First-principles data

Crystal & Space group & Case & Functional & Remark & Result \\
\hline
orthorhombic Sc$_5$Pd$_2$As & Fmmm, #69 & neutral Sc vacancy defect (11-fold site), 32-atom cell & HSE & - & DOS near E$_F$ (about ±0.4 eV) 0.602 states/eV per atom \\
triclinic AgZn$_3$InS$_5$ & P1, #1 & Bi at the S position (site 2 of 10), 1 in 20 & r²SCAN & - & substitutional energy 3.37 eV \\
(10$\bar{1}$0) hexagonal Mg$_2$RuGa surface & P6$_3$/mmc, #194 & 11.2 Å film & optB88-vdW & - & DOS near E$_F$ (about ±0.2 eV) 0.626 states/eV per atom \\
(010) monoclinic ZnGePAs surface & Cc, #9 & 15.7 Å film & HSE & - & average nearest-neighbor distance 2.353 Å; film thickness (nucleus to nucleus) 14.51 Å; smallest interatomic separation 2.212 Å \\
rhombohedral SnSb$_2$Te$_4$ & R$\bar{3}$m, #166 & Y at the Sb position, 25% Y & optB88-vdW & - & calculated largest gap near E$_F$ 0.386 eV; calculated occupied-unoccupied gap 0.386 eV \\
hexagonal Cr$_3$Fe$_3$GeAs$_2$ & P$\bar{6}$2m, #189 & - & HISS & doubtful: the run may have ended in a false, metastable or unconverged electronic or spin state & DOS near E$_F$ (about ±0.2 eV) 0.209 states/eV per atom; spin polarisation in the vicinity of the Fermi level -31.09 %; max. atomic spin moment m$_s$ 3.482 μ_B \\
(11$\bar{2}$0) trigonal Mg$_2$CdHgSe$_4$ surface & P3m1, #156 & 8.6 Å film & HSEsol & - & CBM depth below vacuum 4.01 eV \\
(001) tetragonal ZrFe$_4$Si$_2$ surface & P4$_2$/mnm, #136 & 9.2 Å film & GGA-PBEsol & - & net spin moment 0.84 Bohr magnetons per atom \\
(100) orthorhombic ordered Mg$_{0.5}$Hg$_{0.5}$Te surface & Pmn2$_1$, #31 & 9.2 Å film & GGA-PBEsol & - & E$_{surf}$ 0.26 J m-2 \\
ZrRu3C & Pm-3m & Y substituting for Zr, 1 in 8 & r²SCAN & - & DOS near E$_F$ (about ±0.4 eV) 0.321 states/eV per atom \\
GaGeSb & R-3m & neutral Ga-on-Sb antisite, 24-atom cell & r²SCAN & - & mean outward relaxation of the nearest neighbours around the defect -0.138 Å; displacement d$_{max}$ of the most displaced host atom 0.141 Å \\
(010) orthorhombic IrPTe surface & Pca2$_1$, #29 & 18.2 Å film & r²SCAN & - & CBM depth below vacuum 4.31 eV \\
orthorhombic Zn$_2$Cd$_2$STe$_3$ & Cmm2, #35 & - & PET-OMat-S (machine-learned potential) & - & formation energy -0.49 eV per atom \\
rhombohedral Mg$_2$Pd$_4$AuBi & R$\bar{3}$m, #166 & - & MVS & - & DOS near E$_F$ (about ±0.2 eV) 0.344 states/eV per atom \\
hexagonal La$_2$Pt$_3$Sn & P6$_3$/mmc, #194 & - & r²SCAN+SOC & - & DOS near E$_F$ (about ±0.4 eV) 0.656 states/eV per atom \\
Li4SrAs2 & R-3m & (11-20) surface, 10.9 Å film & LDA & - & VBM depth below vacuum 4.10 eV \\
(11$\bar{2}$0) trigonal GaAl$_2$BP$_4$ surface & P3m1, #156 & 5.5 Å film & r²SCAN & - & E$_{surf}$ 0.80 J m-2 \\
monoclinic Ag$_7$Sn$_3$ & C2/m, #12 & - & vdW-DF-cx & - & DOS near E$_F$ (about ±0.4 eV) 0.318 states/eV per atom \\
LaAg2Al2 & P4/nmm & (100) surface, 8.8 Å film & r²SCAN+D3(BJ)-ATM & - & calculated VBM–CBM gap 0.00 eV \\
monoclinic Mn$_2$SnS$_6$ & C2/m, #12 & two-dimensional structure, 2 layers & rVV10 & - & cleavage energy 0.42 J m-2 \\
WMo2O6 & P42/mnm & (100) surface, 9.8 Å film & PET-MAD-S 1.6 (machine-learned potential) & - & E$_{surf}$ 1.31 J m-2 \\
tetragonal CdZnGe$_2$As$_4$ & I$\bar{4}$, #82 & - & r²SCAN & - & arithmetic mean of the Voigt and Reuss shear moduli 36.66 GPa; Hill Young's modulus E$_H$ 92.61 GPa; elastic constant C$_{11}$ 99.67 GPa; elastic constant C$_{12}$ 47.47 GPa; elastic constant C$_{13}$ 49.36 GPa; elastic constant C$_{33}$ 94.95 GPa \\
CsCaBr3 & Cmcm & - & PET-OMat-S (machine-learned potential) & - & mean atomic volume 37.7 Å^3/atom \\
trigonal NbMo$_3$Se$_6$Te$_2$ & P3m1, #156 & neutral Mo vacancy defect (site 2 of 3), 36-atom cell, from the pure elements & LDA & doubtful: it includes the strain energy of another functional's geometry & E$_{form}$ 4.05 eV \\